Crystal  System  Theory  Remark  Segregation energy from the energetically most favorable site in bulk copper (negative if exothermic) [eV]
Cl diffusion along the coincidence interface of Cu(111) with N-terminated wurtzite AlN(000-1)  coincidence-site match of 13:9 surface cells, θ = 13.9°, AlN strain -2.2%, -2.2%  RPBE  the same calculation in r2SCAN missed its lab check; an idealized interface; the cell's two interfaces act on each other across the thin layer  -1.33